Calculated properties

[rVV10] Br6Cu2Te (space group R-3): computed widest gap near the Fermi level = 1.040 eV, computed gap between filled and empty levels = 1.040 eV
[DFT-LDA] AgP3O8 (space group C2/m): hole mass (harmonic mean over directions) = 5.034 m_e
[vdW-DF-C09] AgCoY4 (space group C2/c) (remark: doubtful: it includes the strain energy of another functional's geometry): energy of formation = -0.18 eV/atom
[MACE-MPA-0 (machine-learned potential)] Ga12TeSe5S4 (space group P2/m): shear modulus (Hill average) = 15.39 GPa, Young's modulus (Hill average) = 41.08 GPa, highest zone-centre vibration of the computed cell = 184.1 cm⁻¹, energy of mixing from Ga6Se3S2 and Ga6Te3S2 in the R-3m structure = 1.369 meV/atom, Poisson's ratio (Hill average) = 0.335, longitudinal speed of sound in a polycrystal = 3.449 km/s
[r2SCAN+SOC] Sn2Si4C3Ge3 (space group P1), neutral C vacancy (next to 3 Si and 1 Sn), 24-atom cell, from the pure elements (remark: doubtful: it includes the strain energy of another functional's geometry): defect formation energy = 0.39 eV
[PBEsol+DMFT] Fe2Ni4Pt3 (space group C2/m): largest lasting moment of a d shell in the paramagnet = 2.662 μB, largest instantaneous moment of a d shell = 2.865 μB
[r2SCAN meta-GGA] Fe4Ni, (10-11) film, about 8 Å thick ({733} on the underlying cubic axes), with Cu for the outermost Fe: work function = 4.34 eV
[optB88-vdW] BaLa2S4 (space group I-42d), point defect Sb_S, 1 in 16 (remark: doubtful: the moment doesn't fit the electron count, so bands are partly filled on this k-mesh): computed widest gap near the Fermi level = 0.735 eV, computed gap between filled and empty levels = 0.000 eV